{"formula": "single Pt adatom at a triangular-microfacet step edge (B step) on the (111) face of Au", "xc": "r2SCAN+rVV10", "remark": "this method missed its lab check on metal adatoms; the adatom is metastable, as it's lower once it enters or rearranges the surface", "atomic adsorption energy at the ascending step edge, relative to the free atom (negative if bound) [eV]": -5.047}